DFT results

| crystal | symmetry | system | theory | result |
|---|---|---|---|---|
| Ti2RuB2 | P4/mbm | (100) surface, 8.7 Å film | r²SCAN+rVV10 | surface energy 4.04 J/m2 |
| Mg3CdS4 | P-43m | Cl substituting for S, 1 in 16 | r²SCAN+D3(BJ) | substitution energy 1.61 eV |
| rock-salt DySe | - | - | HISS | computed band gap 0.00 eV |
| tetragonal palladium nickel selenide PdNi$_{5}$Se$_{8}$ | I-4m2, tetragonal | Se$_{\mathrm{Ni}}^{×}$ defect (4-fold site), 28-atom simulation cell | r2SCAN | mean outward shift of the defect site's first shell of neighbours 0.247 Å; largest shift of a host atom 0.329 Å |
| trigonal Sc$_{3}$Ag$_{3}$TeSe$_{5}$ | P31m, trigonal | - | PBEsol | mean electron mass 0.44 m_e |
| D019 Ti$_{3}$Sn | P6$_{3}$/mmc, hexagonal | Au$_{\mathrm{Sn}}$ defect, 1 out of 6 | PET-OMAD-S (machine-learned potential) | substitution energy 0.54 eV |
| trigonal barium yttrium platinum phosphide BaYPt$_{2}$P$_{2}$ | P-3m1, trigonal | - | PBEsol | density of states within about 0.4 eV of the Fermi level 0.352 states/eV per atom |
| hexagonal Au-Sn compound Au$_{2}$Sn$_{3}$ | P6$_{3}$/mmc, hexagonal | - | r2SCAN | lattice constant a 4.607 Å; lattice constant c 13.24 Å; density 10.24 g/cm³; mean distance to the nearest neighbour 2.848 Å; shortest distance between two atoms 2.804 Å |